Computed values

When Mg$_4$CoSTe$_4$ in I-4 is calculated with PET-OMat-S (machine-learned potential), the formation energy is -0.73 eV/atom.
We ran DFT-PBEsol on V$_3$Co$_4$Ge$_4$ in Immm and found that its formation energy is -0.24 eV/atom.
When NiPtCu$_3$ in Imm2 is calculated with SevenNet-l3i5 (machine-learned potential), the formation energy is -0.05 eV/atom.
When Pd2AlGe in P21/c is calculated with DFT-PBEsol, the formation energy is -0.65 eV/atom.
When Cu2CaGeS2Te2 in P1 is calculated with DFT-r2SCAN, the formation energy is -0.66 eV/atom.
We ran DFT (LDA) on MoTa2Se3Te3 in P3m1 and found that its formation energy is -0.45 eV/atom.
We ran PET-OMat-S (machine-learned potential) on ScAsS in P4/nmm and found that its formation energy is -1.34 eV/atom.
When ScAg2InS4 in P2/m is calculated with DFT (LDA) (remark: doubtful: it includes the strain energy of another functional's geometry), the formation energy is -0.82 eV/atom.
When Ta$_4$Ru$_2$NiAl$_9$ in P4mm is calculated with BEEF-vdW, the formation energy is -0.25 eV/atom.
We ran OFR2 on Cr$_2$GaN in P6$_3$/mmc (remark: doubtful: it includes the strain energy of another functional's geometry) and found that its formation energy is -0.39 eV/atom.
We ran DFT-PBEsol on AgCu$_2$MnSe$_4$ in Ama2 and found that its formation energy is -0.14 eV/atom.
We ran optB88-vdW on Zr$_4$Al in I4/mmm (remark: doubtful: it includes the strain energy of another functional's geometry) and found that its formation energy is -0.15 eV/atom.